Simulation summary

CoNi3Ag2 (space group P2/m) was studied in r²SCAN, where its mean distance from the Ag site to its 12 nearest neighbours equals 2.708 Å.
Within r²SCAN, monoclinic Rh3AgGa2 (space group P2/m, No. 10) is found to have a mean distance from the Ag site to its 12 nearest neighbours of 2.806 Å.